DFT results

CoAgAl in P3m1 by DFT (r2SCAN) -> magnetization M 0.5 Bohr magnetons per atom
RhCo, (100) slab, about 8 Å thick ({0001} on the underlying hexagonal axes), with Al for the outermost Co by DFT (r2SCAN) -> magnetization M 0.7 Bohr magnetons per atom
TaMn in Cmmm, (100) facet, 11.1 Å film by PW91 (remark: doubtful) -> magnetization M 0.7 Bohr magnetons per atom
Ni, (0001) slab, about 12 Å thick, with Au for the outermost Ni by DFT (PBEsol) -> magnetization M 0.4 Bohr magnetons per atom
Co3NiCu in Imm2, (010) facet, 5.3 Å film by DFT (PBE) -> magnetization M 1.2 Bohr magnetons per atom
Fe2GeSi in P21 by DFT (r2SCAN) -> magnetization M 0.7 Bohr magnetons per atom; vs experiment: FeSi0.5Ge0.5 (alloy, P213): saturation moment per atom = 0.1 μB (polycrystal, spontaneous moment)
Ta2RuCo in P4/mmm, (110) facet, 6.4 Å film by DFT (PBEsol) (remark: not the ground state) -> magnetization M 0.1 Bohr magnetons per atom
IrCo6 in C2/m, (100) facet, 12.4 Å film by DFT (PBE) -> magnetization M 1.5 Bohr magnetons per atom
CoFe in Cmmm, (010) facet, 12.1 Å film by DFT (PBE) -> magnetization M 2.2 Bohr magnetons per atom
FeCoPt2 in Pmmm, (110) facet, 4.4 Å film by DFT (PBE) (remark: doubtful) -> magnetization M 1.5 Bohr magnetons per atom
VOBr in Pmmn, sheet, 2 layers by r²SCAN+rVV10 -> magnetization M 0.7 Bohr magnetons per atom
ZrVS4, two-dimensional structure by HSEsol -> magnetization M 0.2 Bohr magnetons per atom